Computed values

GGA-PBEsol run on ordered Hf0.5Ti0.5Si0.5Ge0.5 in Pmmm, #47, superlattice with 1/1 periodicity finished: average distance between Si and its 12 nearest neighbours = 2.874 Å
rVV10 run on SnBiSbTe4, 2D sheet, 2L, θ = 180°, Te atop Te finished: lattice parameter a = 4.439 Å, average nearest-neighbor distance ⟨d_NN⟩ = 3.132 Å, thickness d from the bottommost to the topmost atom = 26.55 Å, center-to-center interlayer distance = 15.18 Å
GGA-PBE run on GaBIn2P4 in P-4m2, #115, superlattice with 2/2 periodicity finished: enthalpy of formation = -0.1 eV/atom
MACE-MPA-0+D3(BJ) (machine-learned potential) run on ordered In0.5Ga0.5As0.25Sb0.75 in Pmm2, #25 finished: isotropic shear modulus μ (Hill approximation) = 20.85 GPa, isotropic Young's modulus in the Voigt–Reuss–Hill (VRH) scheme = 54.92 GPa, maximum zone-centre vibrational frequency of the computational cell = 216.2 cm^-1, VRH Poisson's ratio = 0.317, Vickers hardness H_V from an empirical formula = 3.148 GPa, v_L (polycrystal) = 3.736 km/s